1. CH3C adsorbed on Rh(100), 1.16 nm² cell: rev-vdW-DF2 (remark: a forced packing, past saturation) electron work function at a surface coverage of 11.2 nm⁻² 3.14 eV, layer-averaged Bader charge of the adsorbates at a surface density of 11.2 nm⁻² -0.31 e, electron work function at a surface coverage of 12.0 nm⁻² 3.00 eV, layer-averaged Bader charge of the adsorbates at a surface density of 12.0 nm⁻² -0.30 e
2. an adlayer of atomic F on Al/Cu-terminated η2-CuAl(001) (axes b < c < a), 1.23 nm² cell: rev-vdW-DF2 (remark: the surface itself rearranges; at best metastable in rev-vdW-DF2; may be far too high, as forms that rebuild the surface were set aside) electron work function at a surface coverage of 10.6 nm⁻² 5.62 eV, layer-averaged Bader charge of the adsorbates at a surface density of 10.6 nm⁻² -0.90 e, electron work function at a surface coverage of 13.0 nm⁻² 5.89 eV, layer-averaged Bader charge of the adsorbates at a surface density of 13.0 nm⁻² -0.89 e
3. Mo in Im-3m, free-standing 1.18 nm thick (111) film, 13 atomic layers, with 5.8 H atoms/nm² adsorbed in an ordered layer on the top face: RPBE on rescaled r2SCAN geometries (remark: this method missed its lab check on elements' work functions) WF (avg. of top and bottom faces) 3.88 eV
4. orthorhombic RhSi in #62, free-standing 0.77 nm thick (010) film, 5 atomic layers: PBEsol on rescaled r2SCAN geometries (remark: this method missed its lab check on elements' work functions) workfunction ϕ 4.88 eV
5. tetragonal HfAl3 in #139, free-standing 2.88 nm thick (001) film, D022 structure, 13 atomic layers, both faces Al-terminated: PBEsol on rescaled r2SCAN geometries (remark: this method missed its lab check on elements' work functions) workfunction ϕ 4.30 eV
6. Au(111) surface carrying 27.5 adsorbed oxygen atoms per nm², with no termination before adsorption, 0.87 nm² cell: r2SCAN+rVV10 (remark: a rebuilt layer, which a real surface needn't reach; this method missed its lab check on level shifts) electronic work function 6.76 eV, change in work function from the unmodified surface 1.49 eV
7. cubic CoSi2 in #225, free-standing 1.13 nm thick (110) film, 6 atomic layers, with 5 Cl atoms/nm² adsorbed in an ordered layer on the top face: DFT-r2SCAN (remark: this method missed its lab check on elements' work functions) WF (avg. of top and bottom faces) 4.97 eV
8. hexagonal IrAl3 in #194, free-standing 1.49 nm thick (11-20) film, 7 atomic layers: RPBE on rescaled r2SCAN geometries (remark: this method missed its lab check on elements' work functions) workfunction ϕ 4.41 eV
9. Ag(111) surface carrying 13.9 adsorbed hydrogen atoms per nm², with no termination before adsorption, 0.86 nm² cell: RPBE//r2SCAN+rVV10 (remark: r2SCAN+rVV10 missed its lab check on level shifts) electronic work function 4.71 eV, change in work function from the unmodified surface 0.45 eV
10. cubic W in #229, free-standing 1.12 nm thick (110) film, 5 atomic layers, with 7 Cl atoms/nm² adsorbed in an ordered layer on the top face: RPBE on rescaled r2SCAN geometries (remark: this method missed its lab check on elements' work functions) WF (avg. of top and bottom faces) 4.46 eV
11. Ir(111) surface carrying 15.7 adsorbed hydrogen atoms per nm², with no termination before adsorption, 0.76 nm² cell: RPBE//r2SCAN+rVV10 (remark: r2SCAN+rVV10 missed its lab check on level shifts) electronic work function 5.30 eV, change in work function from the unmodified surface -0.06 eV
12. O-adsorbed NiSi(010) (3.5 atoms/nm² on the bare surface, Pnma setting with b shortest), 1.13 nm² cell: rev-vdW-DF2//r2SCAN+rVV10 (remark: a rebuilt layer, which a real surface needn't reach; the starting surface has a lower form) electronic work function 5.28 eV, change in work function from the unmodified surface 0.41 eV
13. an adlayer of atomic O on Si/Ti-terminated Ti5Si3(0001), 1.44 nm² cell: rev-vdW-DF2 (remark: the surface itself rearranges; may be far too high, as forms that rebuild the surface were set aside) electron work function at a surface coverage of 18.8 nm⁻² 5.25 eV, layer-averaged Bader charge of the adsorbates at a surface density of 18.8 nm⁻² -1.41 e
14. cubic TiN in #225, free-standing 1.58 nm diameter [110] nanowire, 62 atoms per repeat, as Ti31N31: RPBE on rescaled r2SCAN geometries (remark: this method missed its lab check on elements' work functions) workfunction ϕ 3.92 eV
15. initially bare NbN(100), after adsorbing 20.6 H per nm², 0.78 nm² cell: r2SCAN+rVV10 (remark: a rebuilt layer, which a real surface needn't reach) electronic work function 2.33 eV, change in work function from the unmodified surface -0.85 eV
16. acac/Pt(111), 1.29 nm² cell, acac: acetylacetonate: rev-vdW-DF2 (remark: at best metastable in rev-vdW-DF2) electron work function at a surface coverage of 6.2 nm⁻² 5.42 eV, layer-averaged Bader charge of the adsorbates at a surface density of 6.2 nm⁻² -0.27 e